1. MoWO5 [Amm2]: optB88-vdW average DOS within approximately ±0.2 eV of the Fermi level 0.297 states/eV per atom
2. MgCu2-type ZrV2: SCAN average DOS within approximately ±0.2 eV of the Fermi level 1.919 states/eV per atom
3. Ru3Cu3Al2 [R-3m, #166]: PBE average DOS within approximately ±0.2 eV of the Fermi level 0.678 states/eV per atom, electron spin polarization in an energy window around EF 7.33 %, maximum site-projected spin moment 1.193 μ_B
4. Ti3Sn [Fm-3m]: PBEsol average DOS within approximately ±0.2 eV of the Fermi level 1.020 states/eV per atom, mean Fermi speed 1.979 10⁵ m/s, electron spin polarization in an energy window around EF -28.54 %, maximum site-projected spin moment 0.803 μ_B
5. V2Si [P6_3/mmc, #194]: LDA average DOS within approximately ±0.2 eV of the Fermi level 1.135 states/eV per atom
6. MgPb [R-3m, #166]: optB86b-vdW average DOS within approximately ±0.2 eV of the Fermi level 0.316 states/eV per atom, mean Fermi speed 11.62 10⁵ m/s
7. ZrV3C4 [R-3m, #166], on the lattice of ZrNb3C4: PBEsol average DOS within approximately ±0.2 eV of the Fermi level 0.629 states/eV per atom
8. MgLuIn3Al3 [P-4m2, #115], on the lattice of MgLuIn3Ga3: PBEsol average DOS within approximately ±0.2 eV of the Fermi level 0.431 states/eV per atom
9. ZrCu [Pm-3m, #221], +1.5% biaxial strain in the (001) plane: TPSS average DOS within approximately ±0.2 eV of the Fermi level 1.368 states/eV per atom, mean Fermi speed 2.975 10⁵ m/s
10. L1₁-ordered PtCu: LDA average DOS within approximately ±0.2 eV of the Fermi level 0.389 states/eV per atom, mean Fermi speed 7.866 10⁵ m/s
11. V2N [R-3m, #166], on the lattice of Mo2N: LAK average DOS within approximately ±0.2 eV of the Fermi level 0.933 states/eV per atom, mean Fermi speed 2.616 10⁵ m/s
12. PdNiSi [P-62m, #189]: LDA average DOS within approximately ±0.2 eV of the Fermi level 0.238 states/eV per atom
13. ZrSi3CGe3 [Pmm2, #25]: PBEsol average DOS within approximately ±0.2 eV of the Fermi level 0.171 states/eV per atom
14. AgCuAu2Sn2 [Immm, #71]: PBE average DOS within approximately ±0.2 eV of the Fermi level 0.360 states/eV per atom
15. Sc2VN3 [P-3m1, #164], +1.2% uniaxial strain along [11-20]: PBE average DOS within approximately ±0.2 eV of the Fermi level 0.275 states/eV per atom
16. In4As3N [P-43m]: PBE average DOS within approximately ±0.2 eV of the Fermi level 0.099 states/eV per atom
17. ordered Ta0.5Nb0.5W2 [F-43m, #216]: PBEsol average DOS within approximately ±0.2 eV of the Fermi level 1.035 states/eV per atom
18. Cu2PdSn [F-43m, #216], on the lattice of Cu2NiSn: PBE average DOS within approximately ±0.2 eV of the Fermi level 0.295 states/eV per atom, mean Fermi speed 11.05 10⁵ m/s
19. Cu2Se [F-43m, #216]: PBEsol (remark: doubtful) average DOS within approximately ±0.2 eV of the Fermi level 0.138 states/eV per atom
20. Zr2VRu3Si3 [Amm2, #38], +2% biaxial strain in the (001) plane, other dimensions held: BLYP average DOS within approximately ±0.2 eV of the Fermi level 0.620 states/eV per atom, electron spin polarization in an energy window around EF 26.82 %, maximum site-projected spin moment 1.095 μ_B
21. W2CuPt [Pmm2]: SCAN average DOS within approximately ±0.2 eV of the Fermi level 0.467 states/eV per atom, mean Fermi speed 4.348 10⁵ m/s
22. IrPtO4 [P-3m1, #164], +0.8% biaxial strain in the (0001) plane: r2SCAN+rVV10 average DOS within approximately ±0.2 eV of the Fermi level 0.445 states/eV per atom, E(ε) − E(0) 2.197 meV per atom, direction-averaged in-plane stress σip (positive for tension) 3.846 GPa
23. ordered TiSi0.5Ge0.5 [Pmma, #51]: r2SCAN average DOS within approximately ±0.2 eV of the Fermi level 0.373 states/eV per atom
24. ordered Ta0.25Nb0.75P [Pmm2, #25], +2.4% biaxial strain in the (010) plane: PBEsol+SOC (remark: doubtful: the k-mesh, or the interpolation on it, may be too coarse) average DOS within approximately ±0.2 eV of the Fermi level 0.145 states/eV per atom
25. PtNi3Si4 [Pm, #6]: r2SCAN+rVV10 average DOS within approximately ±0.2 eV of the Fermi level 0.253 states/eV per atom
26. Zr2CN [C2/m, #12], +3.6% biaxial strain in the (001) plane, other dimensions held: AM05 average DOS within approximately ±0.2 eV of the Fermi level 0.274 states/eV per atom, E(ε) − E(0) 56.40 meV per atom, direction-averaged in-plane stress σip (positive for tension) 18.57 GPa
27. PtPdSi2 [Pmn2_1, #31]: r2SCAN average DOS within approximately ±0.2 eV of the Fermi level 0.223 states/eV per atom
28. Ti4Al2CN [P-3m1, #164]: TPSS average DOS within approximately ±0.2 eV of the Fermi level 0.436 states/eV per atom
29. MgSiAs2 [P3m1]: AM05 average DOS within approximately ±0.2 eV of the Fermi level 0.204 states/eV per atom, mean Fermi speed 2.580 10⁵ m/s
30. CoFe2 [Cmmm], on the lattice of CoAl2: LDA average DOS within approximately ±0.2 eV of the Fermi level 0.552 states/eV per atom, electron spin polarization in an energy window around EF -27.86 %, maximum site-projected spin moment 2.671 μ_B
31. AuAg [Pm, #6]: LDA (VWN) average DOS within approximately ±0.2 eV of the Fermi level 0.259 states/eV per atom
32. L10 AuCu [P4/mmm, #123], at 3 GPa: PBE average DOS within approximately ±0.2 eV of the Fermi level 0.309 states/eV per atom, orientationally averaged unscreened plasma frequency 8.293 eV, bare in-plane plasma frequency ωp,ab 8.329 eV, Drude plasma energy ħω_p along the c axis 8.220 eV, mean ρ0 × λ over crystal directions 8.276 10⁻¹⁶ Ω m², ρλ figure of merit for basal-plane transport 7.932 10⁻¹⁶ Ω m²